First-principles data

Within MACE-MPA-0 (machine-learned potential), orthorhombic Ga₃InZn₂Pd₈Sc₂ (space group Immm) (remark: doubtful: it relaxed to a cell whose proportions differ from the given one's by over 8%) is found to have an atomic volume of 15.9 Å3/atom.
Within r2SCAN+D3(BJ), Sn substituting for Si in CrB-type YSi (space group Cmcm) (1 in 16) is found to have a mean density of states in a window of roughly ±0.4 eV centred on EF of 0.487 states/eV per atom.
Within r2SCAN meta-GGA, a Cr-for-Nb substitution in AlNb₂C MAX phase (substituted fraction x = 1/16) is found to have a mean density of states in a window of roughly ±0.4 eV centred on EF of 0.388 states/eV per atom.
Within SevenNet-0 (machine-learned potential), a neutral F vacancy in cubic LuYF₆ (space group Fm3̄m) (32-atom supercell, elemental reference states) is found to have an E_f of 5.83 eV.
A Ca-for-Sr substitution in tetragonal Sn₃PdSr (space group I4mm) (substituted fraction x = 1/5) was studied in optB88-vdW, where its mean density of states in a window of roughly ±0.4 eV centred on EF equals 0.322 states/eV per atom.
Within SOGGA11, a neutral Nb-on-Ti antisite defect in tetragonal AlCo₅NbTi (space group P4/mmm) (32-atom supercell, elemental reference states) (remark: doubtful: it includes the strain energy of another functional's geometry) is found to have an E_f of 0.87 eV.
Within DFT-LDA, tetragonal Al₂Rh₄FeMn (space group P4/mmm) is found to have a mean density of states in a window of roughly ±0.4 eV centred on EF of 0.682 states/eV per atom, a spin polarization around the Fermi energy of -24.47 % and a maximum site-projected spin moment of 3.489 μB.
Within HSE12s, a (101̄0)-oriented hexagonal MnFrBr₃ surface (space group P6₃/mmc) (6.6 Å thick layer) (remark: not the ground state; doubtful: it includes the strain energy of another functional's geometry) is found to have a γ_surf of 0.08 J m-2.
tetragonal Li₁₆AuCu₃ (space group I4/m) was studied in HSEsol+SOC (remark: doubtful: it includes the strain energy of another functional's geometry), where its ΔE_mix vs. I4/m AuLi₄ and I4/m CuLi₄ equals -0.361 meV per atom.
Within BEEF-vdW, a F-for-O substitution in cubic ZnIrBa₂O₆ (space group Fm3̄m) (substituted fraction x = 1/18) (remark: not the ground state; doubtful: the moment doesn't fit the electron count, so bands are partly filled on this k-mesh) is found to have a computed widest DOS gap near the Fermi level EF of 0.440 eV and a computed ε(lowest unoccupied) − ε(highest occupied) of 0.000 eV.
P substituting for Se (next to 1 Ga and 2 In) in In3GaSe2S2 (space group Cm) (1 in 6) was studied in DFT-LDA, where its computed widest DOS gap near the Fermi level EF equals 0.459 eV and its computed ε(lowest unoccupied) − ε(highest occupied) equals 0.000 eV.
Within HISS, orthorhombic LiCs₂Sb (space group Cmcm) is found to have a computed bandgap energy of 1.66 eV.
Within r2SCAN meta-GGA, SnPbGe3Si (space group Cm) is found to have a calculated density of 5.871 g/cc, a ⟨dNN⟩ of 2.528 Å, a unit-cell parameter a of 14.08 Å, a unit-cell edge length b of 4.219 Å, a cell parameter along the c axis of 6.026 Å and a conventional-cell β of 115.3 degrees.
Within DD-RSH-CAM, stannite-type ZnCu₂GeS₄ is found to have a computed widest DOS gap near the Fermi level EF of 2.108 eV and a computed ε(lowest unoccupied) − ε(highest occupied) of 2.108 eV. Experiment gives it a band gap of 2.25 eV (stannite, 300 K, direct).
Within r2SCAN+SOC, orthorhombic RuTa₂Sc (space group Immm) (remark: doubtful: it includes the strain energy of another functional's geometry) is found to have an E_form of -0.28 eV/atom.
triclinic Zn₃Hg₅Te₈ (space group P1) was studied in GW (G0W0@r2SCAN), where its computed widest DOS gap near the Fermi level EF equals 0.461 eV and its computed ε(lowest unoccupied) − ε(highest occupied) equals 0.461 eV.
Within r2SCAN+rVV10+SOC, a P-for-O substitution (next to 1 Cd and 3 Sn) in monoclinic ZnSn₂CdO₄ (space group Pm) (substituted fraction x = 1/16) is found to have a computed widest DOS gap near the Fermi level EF of 0.694 eV and a computed ε(lowest unoccupied) − ε(highest occupied) of 0.000 eV.
Within HSE06 hybrid DFT, tetragonal Cu₂ErSi₂ (space group I4/mmm) is found to have a mean density of states in a window of roughly ±0.2 eV centred on EF of 0.925 states/eV per atom, a spin polarization around the Fermi energy of -76.40 % and a maximum site-projected spin moment of 2.545 μB.
a (112̄0)-oriented layered RhLiO₂ surface (6.1 Å thick layer) was studied in MACE-MPA-0 (machine-learned potential), where its γ_surf equals 1.53 J m-2.
A sheet of HfTiS4 (space group C2/m) (3 layers) was studied in SCAN+rVV10, where its electron affinity (EA) equals 5.73 eV.
Within SevenNet-0 (machine-learned potential), the (101) surface of Pt2Ag3 (space group I4/mmm) (11.0 Å film) is found to have a γ_surf of 1.30 J m-2.
rhombohedral GeSb₂Se₂Te₂ (space group R3̄m) was studied in MACE-MPA-0 (machine-learned potential), where its stiffness matrix element C44 equals 10.37 GPa, its Poisson's ratio νH in the Hill approximation equals 0.382, its isotropic aggregate VP equals 3.083 km s⁻¹, its aggregate shear-wave velocity VS equals 1.349 km s⁻¹ and its Debye temperature (elastic) equals 149.8 K.
Within r2SCAN meta-GGA, a (110)-oriented tetragonal Ni₄TiMg₃ surface (space group P4/mmm) (8.4 Å thick layer) is found to have a ⟨dNN⟩ of 2.497 Å, a film thickness measured between the outermost atomic centers of 6.789 Å and a shortest interatomic contact of 2.349 Å.
Within r2SCAN meta-GGA, a Ba-for-Ca substitution in hexagonal Sn₂Pd₄CaSr (space group P6̄m2) (substituted fraction x = 1/4) is found to have a substitutional energy of 0.39 eV.
Within DFT-LDA, a 2D form of trigonal InAgP₂Se₆ (space group P3̄1c) (layer count 2) is found to have an E_vac − E_VBM of 5.53 eV.
Within r2SCAN meta-GGA, a Cu-for-Sn substitution in tetragonal Hg₃SnSe₄ (space group I4̄2m) (substituted fraction x = 1/4) is found to have a substitutional energy of -0.61 eV.
Within HISS, monoclinic ZnRh₂B (space group P2₁/m) is found to have a mean density of states in a window of roughly ±0.4 eV centred on EF of 0.222 states/eV per atom.
Within TPSS, a neutral Au vacancy (site 1 of 4) in Au4Ga3Sn3 (space group P3m1) (40-atom cell) is found to have a mean density of states in a window of roughly ±0.4 eV centred on EF of 0.368 states/eV per atom.
Within DFT (PBEsol), the (110) surface of Cu8Sb (space group I4/mmm) (11.0 Å film) is found to have a γ_surf of 1.87 J m-2.
A 2D form of orthorhombic Zr₂SSe₃ (space group Pmn2₁) (layer count 1) was studied in PET-MAD-S 1.6+D3(BJ) (machine-learned potential), where its cleavage energy equals 0.33 J m-2.
rhombohedral V₂PbSrBaO₈ (space group R3m) was studied in DD-r2SCANH, where its computed bandgap energy equals 5.92 eV.
Within DFT (PBEsol), orthorhombic ZnLaGe₂ (space group Cmcm) is found to have a bulk elastic modulus of 79 GPa.